Simulation summary

compound & space group & system & functional & remark & result \\
\hline
bare W(110) surface & - & Cl atom (in Cl3W; bonded to W, and to 2 W of the surface) of reacted WCl5 (split into Cl3W (on W) and 2 × Cl (on W)), coverage 0.88 per nm² & PBEsol ΔSCF on r2SCAN+rVV10 geometries & its lab check passed, but had no case like this; other products may be lower & chlorine 2p3/2 electron binding energy below the Fermi level after calibration against a single experimental peak 199.59 eV \\
a free-standing (001) film of 2 cation layers cut from polar orthorhombic (Pca21) Hf0.5Zr0.5O2 & - & polar axis c, Hf and Zr in alternate planes, in-plane lattice relaxed, with areas as cut, bare, faces named by its polarization as cut & r2SCAN+rVV10 & not checked against measurements; the film left that phase as it relaxed, and what it became depends on the search & mean d(M–O_2c) at the P⁺ surface 1.95 angstrom; mean Bader partial charge on oxygen atoms bridging 2 cations at the face toward which the polarization points -1.22 e; mean d(M–O_4c) at the P⁺ surface 2.22 angstrom; mean Bader partial charge on oxygen atoms bridging 4 cations at the face toward which the polarization points -1.38 e \\
perovskite SrTiO3 with 1 Zn for Ti and 1 O vacancy in 4 formula units & - & lowest arrangement found, stress-free, space group Cm, pseudocubic axes a ≤ b ≤ c & r2SCAN+rVV10 & not checked against measurements; the cell is polar, so this may be a frozen ferroelectric's response; its symmetry isn't settled; omits the quantum motion that keeps real SrTiO3 non-polar; includes local shifts around the defects & point-charge polarization with formal ionic charges 15.0 μC/cm² \\
ScF$_3$ (bulk) & Pm-3m & etch reaction ScF3(s) + HI(g) → ScF2I(g) + HF(g) & HSE06-D3(BJ)//r2SCAN+rVV10 & only r2SCAN+rVV10 has a lab check's verdict & overall reaction energy, normalized per atom removed 3.78 eV \\
O_i in a-In$_2$O$_3$ & - & charge -1, with O bonded to In at 2.04 Å, In at 2.17 Å, In at 2.22 Å & r2SCAN & a learned potential made the glass & net charge on that O (Bader partitioning) -1.14 e \\
La on Ru's site in a stack of amorphous HfO2 between Ru(0001) electrodes & - & 1.0 Å from the electrode's outer plane at interface 1, at a site bonded to 1 Hf + 9 Ru, 10.5×10¹³ per cm² & PBEsol & one site in one model; the defect moves or rebonds away from this site; not checked against measurements & formation energy at the electrode Fermi level, referenced to dhcp La and hcp Ru -0.24 eV \\
Ca,Ta-codoped polar orthorhombic ZrO$_2$ (Pca2₁) with 3.12% Ca and 6.25% Ta on the cation sites & - & stress-free, one quasi-random Zr29Ta2CaO64 cell, uniform polarization reversal with oxygen crossing the cation planes, through Pbcm & PBEsol & not checked against measurements & ferroelectric switching barrier 133.5 meV per formula unit; ΔE(reversed − initial), same dopant site occupancy 0.2 meV per formula unit; c-axis spontaneous polarization, half the polarization change on switching 66.3 μC/cm² \\
orthorhombic titanium disilicide & Fddd, no. 70 & isolated 1.07 nm thick (001) slab, with a the shortest axis and c the longest, 5 atomic layers, with 5.1 O atoms/nm² adsorbed in an ordered layer on the top face, 300 K, current along [1-10] & r2SCAN & not checked against measurements & Sharvin conductance per unit width with E$_F$ shifted by -0.2 eV 5.45 G₀/nm; Sharvin conductance per unit width with E$_F$ shifted by -0.1 eV 5.54 G₀/nm; Sharvin conductance per unit width with E$_F$ shifted by +0.1 eV 5.61 G₀/nm; Sharvin conductance per unit width with E$_F$ shifted by +0.2 eV 6.15 G₀/nm \\